First-principles data

crystal & functional & remark & result \\
\hline
interface between Au(001) and TiSi(001) (FeB structure) & r²SCAN+rVV10 & - & work of separation 2.70 J/m²; work of adhesion (at most twice the metal's surface energy) 2.70 J/m²; spacing 1.61 Å \\
ZnGa2O4(100)/tetragonal ZrO2(001) interface & r²SCAN+rVV10 with HSE06 band edges & - & valence offset (film less substrate) -0.11 eV; conduction offset (film less substrate) -1.38 eV \\
film of Li2CeN2(0001) on BP(111)B & r²SCAN+rVV10 & - & work of separation 2.64 J/m²; shortest distance across 1.29 Å; interface dipole -3.72 eV \\
Ge(001) with an ErAs overlayer & r²SCAN with HSE06 band edges & this method failed its lab check; 4f levels left out & electron barrier -0.06 eV; hole barrier 0.71 eV \\